DFT results

hexagonal MgV$_{4}$AlC$_{2}$ (space group P$\bar{6}$m2, hexagonal), Va$_{Al}^{0}$, 32-atom cell / r2SCAN / avg. 1NN radial relaxation around the defect (+ outward, − inward) -0.012 Å / maximum host-atom displacement 0.072 Å
rhombohedral In$_{2}$GaAl$_{3}$N$_{6}$ (space group R3, rhombohedral), v$_{N}^{0}$ (site 1 of 4), 48-atom cell / r2SCAN / avg. 1NN radial relaxation around the defect (+ outward, − inward) 0.086 Å / maximum host-atom displacement 0.391 Å
rhombohedral ordered YSc$_{0.75}$In$_{0.25}$N$_{2}$ (space group R3m, rhombohedral), v$_{Sc}^{0}$ (site 3 of 3), 48-atom cell / r2SCAN / avg. 1NN radial relaxation around the defect (+ outward, − inward) 0.178 Å / maximum host-atom displacement 0.185 Å
monoclinic In$_{2}$Al$_{2}$N$_{3}$P (space group Pm, monoclinic), v$_{N}^{0}$ (site 1 of 3), under -2.4% of biaxial strain in the (001) plane (on the ordered crystal's own axes), 32-atom cell / PBEsol / avg. 1NN radial relaxation around the defect (+ outward, − inward) 0.292 Å / maximum host-atom displacement 2.909 Å